DFT results

Hf2 O8 Ti1 Zr1 in #21; DFT-PBEsol; longest Ti bond length in the first coordination shell 2.032 Å